| Formula | Symmetry | Functional | Result |
|---|---|---|---|
| Zn2NiV3O8 | C2 | r²SCAN+U | mean on site force constant (Zn) 169 N/m; mean on site force constant (Ni) 210 N/m; mean on site force constant (V) 300 N/m; mean on site force constant (O) 214 N/m |
| Ca3SnSe4 | P4/mmm | r²SCAN+rVV10 | mean on site force constant (Ca) 75 N/m; mean on site force constant (Sn) 55 N/m; mean on site force constant (Se) 75 N/m |
| Sc9Ni5Ge8 | Immm | r²SCAN | mean on site force constant (Sc) 108 N/m; mean on site force constant (Ni) 117 N/m; mean on site force constant (Ge) 155 N/m |
| PuB6 (plutonium hexaboride) | Pm-3m | r²SCAN | mean on site force constant (Pu) 78 N/m; mean on site force constant (B) 367 N/m |
| WSeS (tungsten sulfoselenide) | P-3m1 | r²SCAN+rVV10 | mean on site force constant (W) 407 N/m; mean on site force constant (Se) 216 N/m; mean on site force constant (S) 216 N/m |
| ZnScInS4 | Imma | r²SCAN | mean on site force constant (Zn) 85 N/m; mean on site force constant (Sc) 133 N/m; mean on site force constant (In) 125 N/m; mean on site force constant (S) 123 N/m |
| NaMnCl3 (sodium manganese trichloride) | R-3 | r²SCAN+U | mean on site force constant (Na) 34 N/m; mean on site force constant (Mn) 85 N/m; mean on site force constant (Cl) 59 N/m |
| BaZn2(BO3)2 | P212121 | r²SCAN | mean on site force constant (Ba) 84 N/m; mean on site force constant (Zn) 199 N/m; mean on site force constant (B) 613 N/m; mean on site force constant (O) 321 N/m |
| DyNbO4 (dysprosium niobate) | C2/c | r²SCAN | mean on site force constant (Dy) 219 N/m; mean on site force constant (Nb) 600 N/m; mean on site force constant (O) 224 N/m |
| CaAu | Cmcm | r²SCAN | mean on site force constant (Ca) 58 N/m; mean on site force constant (Au) 58 N/m |
| TiAuAl | F-43m | r²SCAN | mean on site force constant (Ti) 168 N/m; mean on site force constant (Au) 182 N/m; mean on site force constant (Al) 121 N/m |
| NiSeO4 (nickel selenate) | Cmcm | r²SCAN+U | mean on site force constant (Ni) 182 N/m; mean on site force constant (Se) 915 N/m; mean on site force constant (O) 271 N/m |
| Cu2MgSiTeSe3 | Cm | r²SCAN | mean on site force constant (Cu) 61 N/m; mean on site force constant (Mg) 82 N/m; mean on site force constant (Si) 209 N/m; mean on site force constant (Te) 139 N/m; mean on site force constant (Se) 137 N/m |
| Sb10Se3 | R-3m | r²SCAN+rVV10 | mean on site force constant (Sb) 91 N/m; mean on site force constant (Se) 55 N/m |
| TlEuMo2O8 | P4/nnc | r²SCAN | mean on site force constant (Tl) 20 N/m; mean on site force constant (Eu) 176 N/m; mean on site force constant (Mo) 925 N/m; mean on site force constant (O) 240 N/m |
| Fe3B2 | P4/mbm | r²SCAN | mean on site force constant (Fe) 222 N/m; mean on site force constant (B) 188 N/m |
| AmOBr (americium oxybromide) | P4/nmm | r²SCAN+rVV10 | mean on site force constant (Am) 170 N/m; mean on site force constant (O) 134 N/m; mean on site force constant (Br) 54 N/m |
| Li6ZnO4 | P42/nmc | r²SCAN | mean on site force constant (Li) 94 N/m; mean on site force constant (Zn) 186 N/m; mean on site force constant (O) 167 N/m |
| In2BiSb | I-42d | r²SCAN+rVV10 | mean on site force constant (In) 103 N/m; mean on site force constant (Bi) 118 N/m; mean on site force constant (Sb) 124 N/m |
| Li3P7 (trilithium heptaphosphide) | P212121 | r²SCAN | mean on site force constant (Li) 31 N/m; mean on site force constant (P) 188 N/m |
| Lu3Ga5O12 garnet | - | r²SCAN | mean on site force constant (Lu) 208 N/m; mean on site force constant (Ga) 345 N/m; mean on site force constant (O) 230 N/m |
| K2Li14Zr3O14 | Immm | r²SCAN | mean on site force constant (K) 30 N/m; mean on site force constant (Li) 94 N/m; mean on site force constant (Zr) 393 N/m; mean on site force constant (O) 174 N/m |
| D0a TaNi3 | - | r²SCAN | mean on site force constant (Ta) 210 N/m; mean on site force constant (Ni) 155 N/m |
| TiC2N6H12F6 | C2/m | r²SCAN+rVV10 | mean on site force constant (Ti) 504 N/m; mean on site force constant (C) 994 N/m; mean on site force constant (N) 892 N/m; mean on site force constant (H) 270 N/m; mean on site force constant (F) 122 N/m |
| Na2Er2O(BO3)2 | P21/c | r²SCAN | mean on site force constant (Na) 57 N/m; mean on site force constant (Er) 248 N/m; mean on site force constant (B) 631 N/m; mean on site force constant (O) 297 N/m |
| AgTeO4 | P21/c | r²SCAN | mean on site force constant (Ag) 178 N/m; mean on site force constant (Te) 601 N/m; mean on site force constant (O) 209 N/m |
| Dy6FeTe2 | P-62m | r²SCAN+rVV10 | mean on site force constant (Dy) 85 N/m; mean on site force constant (Fe) 80 N/m; mean on site force constant (Te) 90 N/m |
| Na4Al3Ge3O12I sodalite | - | r²SCAN | mean on site force constant (Na) 50 N/m; mean on site force constant (Al) 466 N/m; mean on site force constant (Ge) 637 N/m; mean on site force constant (O) 302 N/m; mean on site force constant (I) 30 N/m |
| orthorhombic BaF2 | Pnma | r²SCAN | mean on site force constant (Ba) 119 N/m; mean on site force constant (F) 56 N/m |
| CaMgPt | Pnma | r²SCAN | mean on site force constant (Ca) 69 N/m; mean on site force constant (Mg) 79 N/m; mean on site force constant (Pt) 78 N/m |
| CaCr2O7 (calcium dichromate) | P21 | r²SCAN | mean on site force constant (Ca) 116 N/m; mean on site force constant (Cr) 996 N/m; mean on site force constant (O) 284 N/m |
| SmTiO3Cl | C2/m | r²SCAN | mean on site force constant (Sm) 224 N/m; mean on site force constant (Ti) 335 N/m; mean on site force constant (O) 209 N/m; mean on site force constant (Cl) 63 N/m |